film of Cmc2_1 molybdenum diphosphide (010) on P2/c scandium tantalate (010), fit 2
functional: r²SCAN+rVV10
remark: this method failed a lab check: work of separation
work of separation: 0.426 J/m²

1L-magnesium iodide/1L-zirconium diselenide
functional: HSE06 with r²SCAN's spin-orbit shift
theoretical lower sheet's gap: 1.08 eV
theoretical upper sheet's gap: 4.25 eV